At the ωB97X-D3(BJ) level, the gas-phase abstraction Mo((CH3)3CN)2Cl2 + CH3 → Mo((CH3)3CN)2Cl + CH3Cl shows a charge on Mo in the first product from Hirshfeld population analysis of 0.64 e, a distance between the newly bonded C and Cl atoms in the second product of 1.77 Å, a Mayer bond order of the new C-Cl bond in the second product of 0.97 and a q(C) (Hirshfeld, second product) of -0.08 e.